Compound, System, Theory, Remark, Result
α-cristobalite SiO2(101) with 4.9 single silanols per nm², "reaction B-O-H* + InMe3 → B-O-InMe2* + CH4 (next cycle's ligand exchange; following O-H* + BCl3 → O-BCl2* + HCl and then O-BCl2* + H2O → O-BCl(OH)* + HCl and then O-BCl(OH)* + H2O → O-B(OH)2* + HCl; the grafted B is bonded to one O of the surface), 1.63 nm² cell", HSE06-D3(BJ)//r²SCAN+rVV10, not checked against measurements, "adsorption energy before reaction (negative if bound) -0.88 eV; reaction energy (from the separated reactants to the separated products, at the best site found) -1.81 eV"
"Si(110), with one H on each top Si atom", "etch step (*Si)(*SiH)2Si• + CHF3(g) → (*Si)(*SiH)2SiF + CHF2(g) (the dangling bond taking F from CHF3), 1.25 nm² cell", HSE06-D3(BJ)//r²SCAN+rVV10, not checked against measurements, "adsorption energy before reaction (negative if bound) -0.17 eV; reaction energy (from the separated reactants to the separated products) -0.21 eV; reaction energy (from the separated reactants to the adsorbed products, before desorption) -0.33 eV; desorption energy of the gaseous product 0.12 eV"